Calculations on Ag3NbS2Se2 in Cmm2 with PET-OMat-S (machine-learned potential) yield a modulus of rigidity (Hill average) of 13.27 GPa, a polycrystalline Young's modulus (Hill) of 33.47 GPa, a Poisson's ratio νH in the Hill approximation of 0.261, an isotropic aggregate VP of 3.001 km/s, a S-wave velocity of the polycrystalline material of 1.706 km/s and an elastic-constant Debye temperature TD of 183.6 K.